With transition-state theory on r2SCAN-D4//PBE0-D3(BJ), we obtain for the gas-phase reaction NbBr5 + NH3 → NbBr4(NH2) + HBr (remark: not checked against measurements; the saddle lies below the separated products; the barrier from the reactants' complex may be much higher) a log10 of the rate per molecule in s⁻¹ at a co-reactant partial pressure of 100 Pa and 200 °C of -0.9, a log10 of the rate per molecule in s⁻¹ at a co-reactant partial pressure of 100 Pa and 300 °C of -0.3 and a log10 of the rate per molecule in s⁻¹ at a co-reactant partial pressure of 100 Pa and 400 °C of 0.1.
With RPBE on r2SCAN+rVV10 geometries, we obtain for a shorted capacitor of polar (Pca21) Hf0.5Zr0.5O2 (001) between W(110) electrodes (8 cation planes thick, ordered alloy, bcc W strained to fit the film, abrupt single-domain model, polarization counted from cubic fluorite, with 1/2 H added for each outermost cation at its top interface, polarized away from the top interface) (remark: not checked against measurements) an n-type Schottky barrier shift at the top interface with respect to the stoichiometric case of 0.19 eV.
With transition-state theory on r2SCAN+rVV10, we obtain for the reaction Si(nBu)(OH)3 → C4H11O3Si* + H* (by C-H scission; Si(nBu)(OH)3 = butyltrihydroxysilane) on W(110) (clean surface) (10 Pa gas pressure, 1.13 nm² cell) (remark: this method missed its lab check on sticking probabilities; assumes that the H is carried off; crowded by its periodic images; the adsorbed molecule has a nearly broken bond; with estimated vibrations) a log10 of the net turnover frequency in s⁻¹ at 150 °C, neglecting competing reactions of 4.0, a log10 of the net turnover frequency in s⁻¹ at 250 °C, neglecting competing reactions of 4.3, a log10 of the net turnover frequency in s⁻¹ at 350 °C, neglecting competing reactions of 4.3 and a log10 of the net turnover frequency in s⁻¹ at 450 °C, neglecting competing reactions of 4.2.
With PBEsol on rescaled r2SCAN geometries, we obtain for a free-standing 1.17 nm thick (10-10) film of Ru in P63/mmc (10 atomic layers, both faces Ru-terminated and cut 0.78 Å above the next layer) (remark: functionals differ widely on its moments) a max. site magnetic moment of 0.17 μ_B, an algebraically smallest magnetic moment on any atom (largest moment defined as positive) of 0.01 μ_B and a net magnetic moment per 10-atom cell (sum of atomic moments) of 0.46 μ_B.
Calculations on P21/c monoclinic ZrO2 with 6.25% Y and 3.12% Ge cation-site substitution and 1.56% compensating O-site vacancies (zero stress, one Zr29Y2GeO63 special quasirandom structure (SQS)) with LDA (remark: not checked against measurements) yield an energy difference from the polar Pca2_1 phase, E − E(Pca2_1) of -23.3 meV per formula unit.
With r2SCAN with semicore states, we obtain for an O atom (bonded to 3 In and 1 Zn at 2.02 to 2.24 Å) in amorphous InZnO_x (In/Zn = 2/1) (pristine structure from quench run 1) (remark: such values missed their lab check; a learned potential made the glass) a ¹⁷O NMR quadrupolar coupling parameter C_Q of -2.07 MHz.
With r2SCAN with semicore states, we obtain for an O atom (bonded to 1 In and 3 Zn at 1.96 to 2.22 Å) in melt-quenched amorphous InGaZnO4 (quench rate 270 K/ps) (pristine structure from quench run 6) (remark: such values missed their lab check; a learned potential made the glass; the sign means little, as η is near 1) a ¹⁷O NMR quadrupolar coupling parameter C_Q of -3.45 MHz.
With B2GP-PLYP-D3(BJ)//ωB97X-D3(BJ), we obtain for gaseous VO(OiPr) (name: isopropoxooxovanadium) (remark: the singlet is spin-contaminated, so the true gap is probably about twice this) a ΔE(triplet → singlet) excluding zero-point energy of 0.34 eV.
Calculations on niobium trialuminide in I4/mmm, #139 (D022 structure, in tension along [110], other stresses relaxed) with r²SCAN yield a small-strain Young's modulus of 322 GPa.
Calculations on an O atom (bonded to 2 Ga and 1 Zn; 3.73 Å from the defect) at an O vacancy (charge +2; the missing O was bonded to 1 Ga and 2 Zn; nearest metals Ga at 1.8 Å, Zn at 2.6 Å, Zn at 3.0 Å, Zn at 3.3 Å and Zn at 3.5 Å) in amorphous In-Ga-Zn oxide (In:Ga:Zn = 1:3:6) with r²SCAN (remark: such values missed their lab check; a learned potential made the glass; includes a lasting rearrangement of the glass) yield a ¹⁷O NMR quadrupolar coupling parameter C_Q of 5.93 MHz and a quadrupolar asymmetry parameter ηQ of 0.54.
Calculations on TaRhTe4 in Pmn21, #31 (r²SCAN geometry, a < b < c setting) with HSE06 + Boltzmann transport with a constant mean free path (remark: not checked against measurements; without dispersion, so weakly bound layers or chains may lie too far apart; its Fermi surface is small, so slight doping could change this greatly; this method found a gap on its coarse mesh, which may be false) yield a transverse orbital magnetoresistance ratio averaged over three axes for field times mean free path of 100 T nm of 7.0 %, a transverse orbital magnetoresistance ratio averaged over three axes for field times mean free path of 1000 T nm of 210 %, a longitudinal orbital MR (three-axis average, field × mean free path = 100 T nm) of 2.6 % and a longitudinal orbital MR (three-axis average, field × mean free path = 1000 T nm) of 12 %.
Calculations on the reaction SiH3Cl(g) → SiH2Cl* + H* (dissociative adsorption) at facing atoms of two dimer rows (bare Si and bare Si) on adsorbate-free Si(001)-(2 × 1) (simulation cell of area 2.36 nm²) with rev-vdW-DF2//r2SCAN+rVV10 (remark: r2SCAN+rVV10 missed its lab check on barriers) yield an energy barrier relative to the adsorbed reactants of 0.06 eV, an ETS relative to the separated reactants of -0.39 eV, a backward energy barrier of 1.32 eV and an overall Ea (max. rise from any state to a later state) of 0.06 eV.
With r2SCAN+rVV10, we obtain for a full inhibitor layer of 1-hexyne (bound by BuCCH → C6H9* + ½ H2) on clean TiN (100) facet (inhibitor coverage 5.6 nm⁻² (molecules), 1.78 nm² cell) (remark: its electronic state is in doubt; the full layer is unfavourable at 200 °C and 100 Pa) a mean interatomic distance of the C-Ti bonds to the surface of 2.06 Å, an average total Bader charge of the largest chemisorbed fragment of a molecule of -0.56 e and a change in surface dipole moment per simulation cell from the uninhibited surface (positive when its positive end faces outward) of -0.84 e Å.
With r²SCAN, we obtain for antimony substituting for silicon at the Σ5 (210)[001] symmetric tilt grain boundary in fluorite NiSi2 (one solute per 1.30 nm² of boundary area) (remark: not checked against measurements; the cut leaves faces that lie above the crystal's plain ones) a Rice-Wang change in work of separation per solute atom, solute left in its as-cleaved position (negative if embrittling) of -1.07 eV, an areal change in separation energy caused by the solute, with no solute rearrangement to other sites on the fracture surface of -0.13 J m⁻² and an E_seg^FS (substitutional in bulk NiSi2 → as-cleaved surface site, negative = bound) of -2.56 eV.
With DD-PBE0 on HSE06 geometries, we obtain for a vacancy–hydrogen defect pair (V_O–H_i) in α-alumina in R-3c, #167 (charge 0, spin 1/2, about C1 symmetry, nucleus: Al with 5 O at 1.85 to 2.07 Å, 2.72 Å from the atom with the most spin) (remark: this charge is never the stable one; the isotropic part lacks core polarization) an isotropic hyperfine parameter a for ²⁷Al of 318 MHz and an axial part b of the aluminum-27 hyperfine interaction (A∥ = A_iso + 2b) of 17.3 MHz.
With r²SCAN, we obtain for CaCu5 in P6/mmm, #191 (r2SCAN-relaxed structure) a ⟨vF⟩ of 8.42 ×10⁵ m/s.